| Compound | System | Functional | Remark | Ground-state IAO charge of C [e] |
|---|---|---|---|---|
| 4H-SiC with SiO2 films on its polar faces | C atom (bonded to 1 H at 1.08 Å and 3 Si at 1.85 to 1.86 Å; bonded to the added H; 3.9 Å into the 4H-SiC from the interface at the Si face (0001) of 4H-SiC) at a Si vacancy with added 3 H (charge -1; 3.4 Å into the 4H-SiC from the interface at the Si face (0001) of 4H-SiC) in a stack | HSE06 hybrid DFT | one small model of the interface | -1.00 |